When the (110) face of LaOS in #64 (13.4 Å thin film) is calculated with DFT (PBEsol), the ionization energy is 3.39 eV.
We ran DFT (PBEsol) on a (0001) slab of Al₂Mg (~7 Å thick ({111} of the parent cubic lattice), outermost Al replaced by Cd) and found that its computed Eg is 0.00 eV.